DFT results

At the r²SCAN level, ScRh3 (#194) shows a unit cell dimension a of 5.555 Å, a cell parameter along the c axis of 4.451 Å, a mass per unit volume of 9.876 g/cm³ and an average distance from each atom to its closest neighbor of 2.732 Å.
At the rVV10 level, TlSnBr3 (#148) (with the lattice vectors of TlSnCl3) shows a wavenumber of the lowest-lying optical phonon at the Brillouin zone centre (negative if imaginary) of 31.69 1/cm.
According to Stillinger-Weber (force field), CdHgZn2Te2Se2 (P2) has a Voigt–Reuss–Hill shear modulus of 24.77 GPa, a Young's modulus E in the Hill approximation of 65.14 GPa, a largest normal-mode wavenumber at the simulation cell's Brillouin-zone center of 295.1 1/cm, a formation energy referenced to the P-42m phases of CdHgZn2Se4 and CdHgZn2Te4 of 12.82 meV atom⁻¹, a ν_VRH of 0.315 and a longitudinal sound velocity vl (polycrystalline) of 3.803 km/s.
According to HSE06, RbIrS2 (#160) (with the lattice vectors of CsIrS2) has a calculated minimum vertical band gap of 2.373 eV.
According to r2SCAN+rVV10, RuCoNiAl3 (#99) (+2% biaxial strain parallel to (001)) has a volume per atom of 12 Å^3/atom.
At the GLLB-SC level, InAl2N3 (#44) (+0.5% biaxial strain parallel to (010)) shows a calculated minimum vertical band gap of 3.167 eV.
At the r²SCAN level, BAl2N3 (#9) (+1% biaxial strain parallel to (100)) shows a low-frequency dielectric constant of 9.
According to PBEsol, Al5P3As2 (C2) (on the lattice of Ga5P3As2) (remark: without LO-TO splitting) has a highest optical phonon frequency at Γ of 435 1/cm.
According to TM, YTiO (P4/nmm) has a volume per atom of 15 Å^3/atom.
According to LDA, Mo2Ru4AgAl (#166) (-2.4% strain applied along the [0001] axis) has a D(E) averaged from about 0.2 eV below to about 0.2 eV above EF of 0.365 states/eV per atom.
According to r²SCAN, CsNaCrCl6 (#149) (with the lattice vectors of CsNaMoCl6) (remark: doubtful: the run may have ended in a false, metastable or unconverged electronic or spin state) has a D(E) averaged from about 0.2 eV below to about 0.2 eV above EF of 0.968 states/eV per atom and a spin polarisation in the vicinity of the Fermi level of 84.20 %.
According to PBEsol, AgCNTe (#58) has a formation enthalpy of 0.4 eV per atom.
According to CAM-B3LYP, K3Lu3Se2S4 (C2/m) has an aggregate shear-wave velocity VS of 2.380 km/s and an elastic Debye temperature θD of 263.2 K.
At the PBEsol level, Pb2Sn2Se3Te (Cm) shows a bulk modulus of 49 GPa.
At the r²SCAN level, Au2GaAlO4 (Pmma) shows a volume per atom of 12 Å^3/atom.
According to LDA, Cd2Zn3STe4 (#160) has a formation enthalpy of -0.3 eV per atom.